MgZnO2 (R-3m), (10-10) surface, 5.3 Å film by LDA -> electron affinity χ 4.3 eV
wurtzite SiC(10-10) surface, 10.7 Å thick hydrogen-passivated film by HSE06@PBE -> electron affinity χ 1.8 eV
tetragonal lithium scandium indium oxide (Li2ScInO4) (I-4m2), (100) slab, 10.6 Å thin film by r2SCAN -> electron affinity χ 2.3 eV
rhombohedral ordered AlSb0.5P0.5(11-20) surface (R3m), 4.1 Å thin film by r2SCAN -> electron affinity χ 3.7 eV